With B3LYP-D4/C-PCM, we obtain for the third transition state in the aqueous cleavage of the Si-O bond of SiF3-OSiH3 (a cluster model of SiO2) by NH2OH (by its O) (3 further explicit waters, etchant at 1 mol/L, associative path; at this point: Si-O forms) a Si(central)–O(leaving) bond length of 1.661 Å, a modulus of the imaginary frequency ω_i of 56 cm⁻¹, a length of the partially formed Si-O bond of 2.969 Å and a bond angle between the attacking and departing groups of 178 deg.
Calculations on the intermediate in the aqueous cleavage of the Si-O bond of Si(CH3)(OH)2-OH (a cluster model of a low-k organosilicate) by OH⁻ (3 further explicit waters, etchant at 1 mol/L, associative path; at this point: adduct) with B3LYP-D4/C-PCM yield a Si(central)–O(leaving) bond length of 1.717 Å.
With B3LYP-D4/C-PCM, we obtain for the first saddle point along the Si–O bond-breaking path for Si(OH)₂F-OSiH₃ (SiO₂ cluster model) + F⁻ in water (2 further explicit waters, etchant at 1 mol/L, associative path; at this point: Si-F forms) a Si(central)–O(leaving) bond length of 1.632 Å, a modulus of the imaginary frequency ω_i of 159 cm⁻¹, a length of the partially formed Si-F bond of 2.312 Å and a bond angle between the attacking and departing groups of 81 deg.
Calculations on the third intermediate in the aqueous cleavage of the Si-O bond of SiF3-OSn(OH)3 (a cluster model of a silicate of Sn) by HF with H3O⁺ (3 further explicit waters, etchant at 1 mol/L, its parts already together, associative path; at this point: adduct) with B3LYP-D4/C-PCM yield a Si(central)–O(leaving) bond length of 1.845 Å.
Calculations on the first transition state in the aqueous cleavage of the Si-O bond of Si(OH)-O at a corner of the cage Si4O6, whose other corners bear H (a cluster model of SiO2) by H3PO4 (3 further explicit waters, etchant at 1 mol/L, associative path; at this point: Si-O forms) with B3LYP-D4/C-PCM yield a Si(central)–O(leaving) bond length of 1.668 Å, a modulus of the imaginary frequency ω_i of 100 cm⁻¹, a length of the partially formed Si-O bond of 2.339 Å and a bond angle between the attacking and departing groups of 82 deg.
Calculations on the intermediate in the aqueous cleavage of the Si-O bond of Si(OH)3-OSi(CH3)3 (a cluster model of a silylated oxide or low-k film) by HF2⁻ (3 further explicit waters, etchant at 1 mol/L, associative path; at this point: adduct) with B3LYP-D4/C-PCM yield a Si(central)–O(leaving) bond length of 1.864 Å, an internuclear separation R(Si–F) of the new bond of 1.713 Å and an entering group–reaction centre–leaving group bond angle of 179 deg.
With B3LYP-D4/C-PCM, we obtain for the third transition state of the Si-O bond rupture mechanism in the wet etching of SiO₂ by aqueous HF₂⁻ (cluster model SiF₃-OSiH₃) (2 further explicit waters, etchant at 1 mol/L, associative path; at this point: 2 H transfers) a Si(central)–O(leaving) bond length of 1.738 Å and a modulus of the imaginary frequency ω_i of 229 cm⁻¹.
With B3LYP-D4/C-PCM, we obtain for the third transition state in the aqueous cleavage of the Si-O bond of Si(OSiH3)2(CH3)-OSiH3 (a cluster model of a low-k organosilicate) by HF with H3O⁺ (3 further explicit waters, etchant at 1 mol/L, its parts already together, associative path; at this point: Si-O breaks) a Si(central)–O(leaving) bond length of 2.209 Å and a modulus of the imaginary frequency ω_i of 67 cm⁻¹.
With ωB97X-V, we obtain for the gas-phase reaction MoOF4 + Si(OCH3)(OSiH3)3 → Mo(OSi(OSiH3)3)(CH3O)F4 (second reactant: a molecular model of a methoxy group; surface modeled: silica) a distance in the product between the formerly bonded Si and O atoms of 4.06 Å and a Mayer bond order of the broken Si-O bond in the product of 0.00.
With B3LYP-D4/C-PCM, we obtain for the intermediate in the aqueous cleavage of the Si-O bond of Si(CH3)2(OH)-OSiH3 (a cluster model of a low-k organosilicate) by OH⁻ with N(CH3)4⁺ (3 further explicit waters, etchant at 1 mol/L, its parts already together, associative path; at this point: adduct) a Si(central)–O(leaving) bond length of 1.918 Å.
With ωB97X-D3(BJ), we obtain for the reactant complex of the gas-phase reaction MoO2(acac)2 + cyclo[NHSiH2NHSiH2] → MoO2(NHSiH2NHSiH2OC(CH3)(CHC(O)(CH3)))(acac) (singlet; second reactant: a molecular model of a silazane ring of two Si; surface modeled: silicon nitride; acac: acetylacetonate) a Si–O distance (bond formed in the reaction) of 3.28 Å and a bond order (Mayer) of the Si–O bond formed on going from reactants to products of 0.00.
With B3LYP-D4/C-PCM, we obtain for the second transition state in the aqueous cleavage of the Si-O bond of SiF3-OTi(OH)3 (a cluster model of a silicate of Ti) by HF with H3O⁺ (3 further explicit waters, etchant at 1 mol/L, its parts already together, associative path; at this point: Si-O forms) a Si(central)–O(leaving) bond length of 1.700 Å, a modulus of the imaginary frequency ω_i of 80 cm⁻¹, a length of the partially formed Si-O bond of 2.841 Å and a bond angle between the attacking and departing groups of 74 deg.